Computed values

According to HSE06, C on Si's site near the interface of nitrided SiO2 on the polar faces of 4H-SiC (0.9 Å into the amorphous SiO2 from interface 2, the C face, (000-1), of 4H-SiC against nitrided SiO2, at a site bonded to 1 C + 3 O) (remark: one site in one model; a metastable level; includes a wider rearrangement of the stack; not converged with the cell's size; its depth differs with its charge; this method missed its lab check) has a +2/+1 CTL referenced to the 4H-SiC VBM of 0.14 eV, a depth of the +2/+1 charge transition level below the conduction band edge of 4H-SiC of 2.99 eV, a thermodynamic transition level ε(+2/+1) relative to the valence band maximum of amorphous SiO₂ of 2.42 eV and a (+2/+1) charge transition level below the CBM of amorphous SiO₂ of 5.05 eV.
According to optB88-vdW//rev-vdW-DF2, CH₂CH(ads) → C₂H₂(ads) + H(ads) on C54-TiSi₂(131) (Si/Ti termination, a < b < c) (remark: not checked against measurements) has a surface reaction energy ΔE, each adsorbate in its own cell of 0.13 eV.